Relaxed structures from a DFT study of Si on Sb's site at the Sb core of the 90° Shockley partial in GaSb (F-43m)

They can include metastable forms and reference structures, such as a clean host or a free molecule. Learned potentials proposed many of the starting structures, and made any amorphous part.

The defect in the dipole's cell (Ga288Sb287Si), relaxed in r2SCAN:
576
Lattice="21.2393 -21.3152 0.0118 23.7565 21.3152 -0.032 0 0 17.3492" pbc="T T T"
Sb 22.112 -18.207 0.013
Ga 24.59 -17.309 0.013
Sb 24.482 -14.652 0.009
Sb 16.965 -14.641 0.009
Ga 19.474 -13.752 0.013
Ga 26.949 -13.718 0.003
Sb 11.879 -11.102 0.02
Sb 19.439 -11.088 0.01
Sb 26.916 -11.076 0
Ga 21.948 -10.206 0.006
Sb 29.426 -7.563 -0.005
Sb 21.984 -7.544 0.007
Ga 24.492 -6.654 0.002
Ga 31.916 -6.694 0.015
Ga 9.304 -6.622 0.018
Ga 16.98 -6.647 0.001
Sb 9.212 -3.955 0.019
Sb 17.105 -3.984 -0.004
Sb 24.617 -3.993 0.002
Sb 31.966 -4.047 0.007
Ga 4.144 -3.104 0.019
Ga 19.656 -3.108 0.002
Ga 27.129 -3.093 -0.01
Sb 20.014 -0.459 0.002
Ga 1.22 0.448 0.034
Sb 22.86 3.102 -0.003
Sb 38.336 3.056 -0.003
Sb 15.519 3.232 0.001
Ga 33.084 3.887 0.044
Ga 25.387 4.006 -0.007
Ga 40.83 4.013 -0.013
Ga 17.997 4.056 0.002
Sb 33.099 6.587 0.018
Sb 18.067 6.689 0.007
Sb 25.503 6.665 -0.002
Ga 28.027 7.542 0
Ga 35.624 7.515 -0.01
Ga 20.552 7.564 -0.002
Sb 13.121 10.183 -0.016
Sb 20.573 10.211 0.003
Sb 28.064 10.208 -0.001
Ga 15.603 11.059 0.024
Ga 23.061 11.107 -0.006
Ga 30.582 11.095 0.012
Sb 23.02 13.764 -0.008
Sb 30.555 13.766 -0.003
Ga 18.046 14.577 -0.015
Ga 25.513 14.654 -0.011
Sb 25.404 17.313 -0.018
Ga 20.388 18.181 -0.019
Sb 3.764 -0.448 0.099
Ga 8.595 0.431 0.08
Sb 15.57 13.696 0.06
Ga 34.468 -3.256 0.188
Ga 14.951 0.672 0.338
Sb 34.968 -0.669 0.627
Ga 12.66 0.66 1.339
Sb 37.597 -0.654 1.898
Sb 13.227 -3.861 2.005
Sb 11.877 3.151 2.025
Sb 30.623 -11.099 2.146
Ga 13.172 -6.551 2.096
Ga 15.857 -3.046 2.143
Sb 31.108 -0.501 2.104
Sb 23.741 -0.445 2.148
Ga 26.298 0.453 2.08
Ga 42.49 0.466 2.134
Sb 26.644 3.102 2.149
Ga 29.219 3.953 2.149
Ga 7.028 4.055 2.122
Ga 14.289 4.145 2.134
Ga 9.414 7.589 2.1
Sb 21.642 17.29 2.149
Ga 24.113 18.193 2.148
Sb 18.376 -18.195 2.176
Ga 20.867 -17.296 2.182
Sb 20.743 -14.642 2.177
Sb 28.184 -14.621 2.154
Ga 15.649 -13.799 2.179
Ga 23.237 -13.757 2.174
Sb 15.647 -11.108 2.172
Sb 23.196 -11.1 2.171
Ga 33.124 -10.284 2.161
Ga 10.621 -10.167 2.193
Ga 18.17 -10.209 2.181
Ga 25.686 -10.203 2.172
Sb 33.11 -7.659 2.165
Sb 25.713 -7.551 2.17
Sb 10.633 -7.468 2.181
Sb 18.21 -7.535 2.187
Ga 20.738 -6.658 2.178
Ga 28.208 -6.672 2.161
Sb 5.452 -3.97 2.197
Sb 20.868 -3.993 2.184
Sb 28.306 -4.016 2.161
Ga 37.991 -3.266 2.163
Ga 30.804 -3.158 2.183
Ga 23.397 -3.095 2.167
Ga 7.961 -3.024 2.231
Sb 16.413 -0.43 2.244
Ga 18.907 0.447 2.203
Ga 5.077 0.457 2.249
Sb 4.59 3.101 2.171
Sb 19.152 3.104 2.174
Ga 36.924 3.85 2.163
Ga 21.65 3.998 2.169
Sb 29.3 6.632 2.158
Sb 36.88 6.563 2.154
Sb 21.765 6.655 2.168
Sb 14.35 6.755 2.171
Ga 31.845 7.493 2.2
Ga 16.845 7.565 2.175
Ga 24.265 7.558 2.167
Sb 16.848 10.198 2.189
Sb 24.304 10.219 2.167
Sb 31.869 10.192 2.177
Ga 19.328 11.087 2.172
Ga 26.811 11.111 2.165
Sb 19.283 13.734 2.169
Sb 26.786 13.776 2.162
Ga 21.758 14.636 2.161
Ga 29.295 14.679 2.169
Sb 23.759 20.852 2.156
Ga 35.585 -6.809 2.279
Sb 34.285 2.997 2.284
Sb 35.55 -4.181 2.381
Sb 7.668 -0.36 2.415
Ga 33.563 0.42 2.589
Sb 12.67 -0.379 3.872
Ga 12.076 -2.976 4.227
Sb 41.207 -0.466 4.244
Ga 29.878 0.441 4.229
Ga 38.621 0.443 4.193
Ga 10.672 4.104 4.224
Sb 22.119 -18.204 4.349
Sb 16.962 -14.654 4.343
Sb 24.474 -14.655 4.344
Ga 19.473 -13.763 4.344
Ga 26.954 -13.767 4.338
Sb 19.442 -11.101 4.342
Sb 26.902 -11.121 4.336
Ga 29.385 -10.252 4.321
Ga 14.39 -10.161 4.33
Ga 21.95 -10.216 4.34
Sb 21.987 -7.556 4.34
Sb 29.379 -7.62 4.33
Sb 14.409 -7.466 4.304
Ga 31.881 -6.848 4.335
Ga 24.489 -6.657 4.336
Sb 31.88 -4.232 4.333
Sb 24.611 -4 4.332
Ga 19.622 -3.085 4.349
Ga 27.118 -3.109 4.327
Sb 27.389 -0.455 4.3
Ga 1.238 0.457 4.325
Sb 15.439 3.101 4.279
Sb 22.875 3.103 4.333
Sb 38.308 3.091 4.319
Sb 8.202 3.225 4.324
Ga 17.925 3.987 4.335
Ga 25.404 4 4.323
Ga 40.831 3.999 4.306
Sb 18.034 6.643 4.344
Sb 10.652 6.734 4.254
Sb 25.52 6.666 4.328
Ga 20.526 7.531 4.335
Ga 35.627 7.502 4.334
Ga 13.127 7.599 4.338
Ga 28.046 7.552 4.325
Sb 13.115 10.222 4.342
Sb 20.558 10.184 4.335
Sb 28.09 10.228 4.327
Ga 23.045 11.091 4.335
Ga 30.614 11.136 4.338
Sb 23.007 13.749 4.33
Sb 30.62 13.828 4.329
Ga 18.047 14.599 4.347
Ga 25.499 14.639 4.326
Sb 25.379 17.297 4.319
Ga 20.398 18.199 4.314
Ga 24.597 -17.305 4.351
Sb 11.879 -11.111 4.355
Ga 16.955 -6.609 4.353
Ga 9.387 -6.503 4.358
Sb 39.204 -4.068 4.359
Sb 17.047 -3.935 4.363
Sb 9.41 -3.79 4.36
Ga 4.11 -3.118 4.352
Sb 3.749 -0.458 4.351
Sb 19.997 -0.439 4.423
Ga 15.155 0.429 4.393
Ga 22.552 0.45 4.357
Sb 30.439 3.057 4.353
Sb 33.092 6.585 4.405
Ga 15.616 11.036 4.37
Sb 15.595 13.662 4.412
Ga 33.063 3.886 4.463
Ga 34.289 -3.287 4.553
Ga 8.784 0.658 4.686
Sb 33.804 -0.693 5.067
Ga 11.069 0.647 5.693
Sb 31.151 -0.673 6.256
Sb 37.648 -0.509 6.439
Ga 42.48 0.454 6.415
Sb 11.82 3.137 6.373
Ga 9.425 7.574 6.443
Sb 18.35 -18.206 6.514
Ga 20.848 -17.31 6.517
Sb 20.732 -14.652 6.518
Sb 28.183 -14.613 6.522
Ga 23.228 -13.769 6.515
Ga 15.696 -13.747 6.511
Sb 15.669 -11.075 6.495
Sb 23.185 -11.111 6.513
Sb 30.627 -11.104 6.488
Ga 10.622 -10.173 6.524
Ga 18.19 -10.198 6.509
Ga 25.675 -10.22 6.503
Ga 33.115 -10.25 6.523
Sb 25.695 -7.57 6.507
Sb 33.106 -7.625 6.533
Sb 10.633 -7.475 6.523
Sb 18.227 -7.534 6.504
Ga 20.751 -6.658 6.507
Ga 28.19 -6.71 6.503
Ga 13.167 -6.555 6.494
Sb 28.255 -4.067 6.505
Sb 5.426 -4.003 6.51
Sb 20.88 -3.999 6.503
Sb 13.216 -3.862 6.481
Ga 30.748 -3.275 6.487
Ga 37.953 -3.172 6.513
Ga 7.923 -3.05 6.507
Ga 23.408 -3.101 6.504
Sb 23.762 -0.453 6.517
Ga 26.275 0.471 6.5
Sb 4.59 3.115 6.51
Sb 19.128 3.092 6.507
Sb 26.625 3.116 6.504
Ga 14.306 4.004 6.464
Ga 21.641 3.985 6.498
Ga 29.179 3.995 6.499
Ga 37.032 3.98 6.529
Ga 7.039 4.067 6.52
Sb 21.759 6.647 6.502
Sb 14.329 6.653 6.486
Sb 29.285 6.661 6.506
Sb 36.944 6.651 6.504
Ga 16.815 7.529 6.514
Ga 24.264 7.543 6.497
Ga 31.824 7.531 6.547
Sb 16.837 10.173 6.54
Sb 24.301 10.205 6.499
Sb 31.861 10.216 6.517
Ga 19.323 11.059 6.504
Ga 26.808 11.092 6.496
Sb 19.292 13.705 6.501
Sb 26.774 13.756 6.492
Ga 21.758 14.642 6.497
Ga 29.28 14.651 6.491
Sb 21.646 17.301 6.489
Ga 24.119 18.204 6.488
Sb 23.791 20.867 6.462
Ga 35.592 -6.795 6.588
Ga 15.811 -3.007 6.555
Sb 7.332 -0.434 6.613
Ga 18.682 0.45 6.582
Ga 4.85 0.453 6.556
Sb 34.514 3.051 6.642
Sb 35.555 -4.165 6.669
Sb 16.077 -0.348 6.738
Ga 35.219 0.475 6.985
Sb 11.066 -0.412 8.205
Sb 14.442 -7.516 8.641
Ga 11.714 -3.006 8.553
Sb 27.572 -0.459 8.601
Sb 41.379 -0.468 8.623
Ga 30.171 0.434 8.565
Ga 38.895 0.435 8.55
Sb 30.481 3.081 8.641
Ga 10.687 4.086 8.559
Sb 10.644 6.714 8.611
Sb 22.113 -18.207 8.687
Ga 24.59 -17.309 8.687
Sb 24.482 -14.652 8.684
Sb 16.966 -14.64 8.686
Ga 19.475 -13.751 8.688
Ga 26.95 -13.718 8.678
Sb 11.879 -11.101 8.697
Sb 19.439 -11.088 8.685
Sb 26.917 -11.076 8.676
Ga 14.401 -10.196 8.669
Ga 21.948 -10.206 8.682
Ga 29.41 -10.206 8.657
Sb 29.427 -7.562 8.672
Sb 21.982 -7.545 8.683
Ga 24.491 -6.655 8.679
Ga 31.918 -6.692 8.694
Ga 9.304 -6.622 8.692
Ga 16.981 -6.646 8.676
Sb 39.194 -4.102 8.661
Sb 9.212 -3.955 8.693
Sb 17.105 -3.984 8.67
Sb 24.613 -3.994 8.678
Sb 31.97 -4.044 8.701
Ga 4.144 -3.104 8.692
Ga 19.657 -3.107 8.677
Ga 27.126 -3.098 8.673
Sb 20.016 -0.459 8.677
Ga 1.221 0.449 8.706
Ga 22.533 0.454 8.662
Sb 8.265 3.109 8.659
Sb 22.86 3.102 8.672
Sb 38.337 3.06 8.688
Sb 15.519 3.232 8.675
Ga 25.386 4.006 8.672
Ga 40.833 4.014 8.666
Ga 17.998 4.055 8.676
Sb 33.1 6.586 8.706
Sb 18.067 6.689 8.682
Sb 25.503 6.665 8.673
Ga 28.027 7.542 8.677
Ga 35.624 7.516 8.674
Ga 13.131 7.556 8.65
Ga 20.553 7.564 8.672
Sb 13.122 10.183 8.66
Sb 20.574 10.211 8.677
Sb 28.064 10.208 8.673
Ga 15.603 11.061 8.708
Ga 23.061 11.107 8.668
Ga 30.581 11.095 8.686
Sb 23.02 13.764 8.665
Sb 30.555 13.767 8.67
Ga 18.047 14.574 8.661
Ga 25.514 14.654 8.663
Sb 25.404 17.313 8.656
Ga 20.39 18.18 8.661
Sb 3.765 -0.447 8.772
Ga 8.595 0.431 8.754
Ga 33.087 3.884 8.77
Sb 15.57 13.699 8.759
Ga 34.472 -3.24 8.894
Ga 14.951 0.671 9.012
Sb 34.952 -0.657 9.439
Ga 12.66 0.66 10.013
Sb 37.623 -0.664 10.587
Sb 13.228 -3.86 10.679
Sb 11.876 3.151 10.699
Sb 28.185 -14.62 10.829
Ga 23.237 -13.756 10.849
Sb 15.647 -11.109 10.847
Sb 23.196 -11.1 10.846
Sb 30.625 -11.096 10.822
Ga 33.126 -10.281 10.836
Ga 25.686 -10.203 10.848
Sb 33.113 -7.657 10.842
Sb 25.713 -7.551 10.846
Ga 28.208 -6.671 10.838
Ga 13.172 -6.55 10.771
Sb 28.305 -4.019 10.84
Ga 37.973 -3.283 10.847
Ga 23.396 -3.094 10.845
Ga 15.857 -3.046 10.818
Sb 31.158 -0.509 10.808
Sb 23.742 -0.445 10.828
Ga 26.299 0.454 10.775
Ga 42.504 0.468 10.814
Sb 4.59 3.102 10.845
Sb 19.152 3.103 10.848
Sb 26.645 3.103 10.828
Ga 21.649 3.999 10.844
Ga 29.219 3.958 10.841
Ga 7.029 4.056 10.797
Ga 14.289 4.144 10.808
Sb 29.298 6.636 10.837
Sb 36.88 6.559 10.833
Sb 21.765 6.656 10.842
Sb 14.35 6.755 10.845
Ga 9.415 7.591 10.775
Ga 24.265 7.558 10.842
Sb 24.304 10.22 10.841
Ga 19.329 11.087 10.846
Ga 26.81 11.112 10.84
Sb 19.285 13.733 10.845
Sb 26.786 13.777 10.836
Ga 21.76 14.634 10.836
Ga 29.295 14.68 10.842
Sb 21.646 17.288 10.826
Ga 24.116 18.192 10.823
Sb 23.768 20.852 10.832
Sb 18.379 -18.195 10.854
Ga 20.869 -17.295 10.857
Sb 20.744 -14.642 10.853
Ga 15.647 -13.8 10.856
Ga 10.621 -10.165 10.869
Ga 18.17 -10.209 10.856
Sb 10.633 -7.466 10.856
Sb 18.21 -7.535 10.862
Ga 20.738 -6.658 10.853
Sb 5.452 -3.969 10.87
Sb 20.867 -3.993 10.86
Ga 30.798 -3.154 10.878
Ga 7.962 -3.023 10.905
Sb 16.413 -0.43 10.919
Ga 18.906 0.446 10.878
Ga 5.076 0.457 10.924
Ga 36.905 3.844 10.853
Ga 31.842 7.503 10.88
Ga 16.846 7.562 10.851
Sb 16.85 10.195 10.867
Sb 31.867 10.199 10.852
Ga 35.575 -6.771 10.968
Sb 34.286 2.948 10.988
Sb 35.516 -4.139 11.118
Sb 7.668 -0.359 11.089
Ga 33.604 0.355 11.531
Sb 12.669 -0.379 12.546
Ga 12.076 -2.975 12.902
Sb 41.219 -0.467 12.919
Ga 29.912 0.418 12.927
Ga 38.639 0.435 12.872
Ga 10.672 4.104 12.899
Sb 10.652 6.734 12.929
Sb 22.121 -18.203 13.025
Ga 24.598 -17.304 13.026
Sb 16.962 -14.655 13.018
Sb 24.476 -14.654 13.019
Ga 19.472 -13.763 13.019
Ga 26.955 -13.764 13.012
Sb 11.88 -11.109 13.03
Sb 19.442 -11.101 13.017
Sb 26.906 -11.117 13.011
Ga 14.389 -10.16 13.005
Ga 21.95 -10.215 13.015
Ga 29.388 -10.243 12.996
Sb 21.987 -7.555 13.015
Sb 29.388 -7.61 13.005
Sb 14.409 -7.465 12.979
Ga 31.888 -6.829 13.008
Ga 24.49 -6.656 13.012
Ga 16.955 -6.608 13.028
Ga 9.387 -6.501 13.033
Sb 31.915 -4.219 13.006
Sb 39.207 -4.073 13.036
Sb 24.613 -3.999 13.008
Sb 17.047 -3.935 13.038
Sb 9.41 -3.789 13.035
Ga 4.112 -3.118 13.027
Ga 19.622 -3.085 13.024
Ga 27.119 -3.107 13.005
Sb 3.751 -0.458 13.027
Sb 27.411 -0.456 12.982
Ga 1.241 0.458 13.003
Ga 22.548 0.451 13.034
Sb 30.449 3.048 13.029
Sb 15.439 3.101 12.953
Sb 22.874 3.104 13.008
Sb 38.311 3.083 12.994
Sb 8.202 3.225 12.999
Ga 17.925 3.985 13.01
Ga 25.402 4.001 12.999
Ga 40.829 3.999 12.982
Sb 18.035 6.64 13.018
Sb 25.519 6.668 13.003
Ga 20.526 7.531 13.009
Ga 35.624 7.504 13.009
Ga 13.127 7.6 13.012
Ga 28.044 7.556 13.001
Sb 13.115 10.222 13.017
Sb 20.559 10.184 13.01
Sb 28.089 10.232 13.003
Ga 15.615 11.04 13.043
Ga 23.046 11.091 13.009
Ga 30.612 11.141 13.012
Sb 23.009 13.748 13.005
Sb 30.619 13.831 13.004
Ga 18.047 14.597 13.023
Ga 25.5 14.64 13.001
Sb 25.381 17.297 12.994
Ga 20.399 18.197 12.989
Sb 19.995 -0.438 13.098
Ga 15.155 0.429 13.067
Ga 33.071 3.896 13.142
Sb 33.089 6.591 13.077
Sb 15.593 13.667 13.085
Ga 34.247 -3.066 13.258
Ga 8.784 0.658 13.361
Si 33.756 -0.715 13.759
Ga 11.068 0.647 14.367
Sb 31.304 -0.668 14.887
Sb 11.82 3.137 15.047
Ga 30.761 -3.242 15.137
Sb 37.621 -0.512 15.092
Ga 42.482 0.452 15.091
Ga 14.306 4.003 15.138
Ga 9.425 7.575 15.117
Sb 23.792 20.867 15.139
Sb 18.352 -18.207 15.187
Ga 20.849 -17.309 15.192
Sb 20.733 -14.651 15.192
Sb 28.183 -14.613 15.197
Ga 15.689 -13.753 15.184
Ga 23.229 -13.767 15.19
Sb 15.667 -11.079 15.169
Sb 23.187 -11.109 15.187
Sb 30.628 -11.103 15.162
Ga 10.622 -10.171 15.198
Ga 18.188 -10.2 15.183
Ga 25.677 -10.215 15.177
Ga 33.115 -10.248 15.197
Sb 25.701 -7.565 15.181
Sb 33.105 -7.624 15.204
Sb 10.633 -7.473 15.198
Sb 18.227 -7.536 15.178
Ga 35.583 -6.77 15.248
Ga 20.751 -6.658 15.181
Ga 28.196 -6.698 15.175
Ga 13.167 -6.554 15.168
Sb 28.272 -4.055 15.178
Sb 5.426 -4.002 15.186
Sb 20.88 -3.999 15.178
Sb 13.216 -3.861 15.156
Ga 37.941 -3.168 15.179
Ga 23.408 -3.101 15.178
Ga 7.923 -3.05 15.183
Ga 15.811 -3.007 15.23
Sb 23.762 -0.453 15.19
Ga 4.851 0.453 15.233
Ga 26.276 0.469 15.169
Sb 4.59 3.115 15.185
Sb 19.128 3.092 15.183
Sb 26.626 3.115 15.177
Ga 21.64 3.985 15.173
Ga 29.182 3.994 15.164
Ga 37.009 3.962 15.194
Ga 7.04 4.067 15.195
Sb 21.759 6.647 15.178
Sb 36.939 6.638 15.174
Sb 14.329 6.653 15.161
Sb 29.285 6.661 15.178
Ga 16.815 7.527 15.187
Ga 24.263 7.543 15.172
Ga 31.821 7.539 15.214
Sb 16.838 10.17 15.209
Sb 24.301 10.205 15.175
Sb 31.859 10.222 15.19
Ga 19.323 11.058 15.179
Ga 26.808 11.093 15.172
Sb 19.293 13.704 15.176
Sb 26.774 13.757 15.168
Ga 21.758 14.641 15.172
Ga 29.28 14.651 15.167
Sb 21.648 17.3 15.163
Ga 24.121 18.204 15.163
Sb 35.532 -4.142 15.296
Sb 7.332 -0.433 15.289
Ga 18.679 0.45 15.257
Sb 34.507 3 15.289
Sb 16.075 -0.347 15.413
Ga 35.104 0.358 15.435
Sb 11.066 -0.412 16.88
Ga 11.714 -3.006 17.228
Ga 30.195 0.416 17.152
Ga 38.872 0.427 17.202
Ga 10.687 4.086 17.234
Ga 14.4 -10.196 17.342
Ga 29.409 -10.207 17.33
Sb 14.442 -7.517 17.315
Sb 39.192 -4.1 17.323
Sb 27.585 -0.457 17.263
Sb 41.363 -0.469 17.292
Ga 22.53 0.454 17.332
Sb 8.265 3.109 17.334
Sb 30.483 3.07 17.3
Sb 10.644 6.713 17.285
Ga 13.131 7.555 17.325
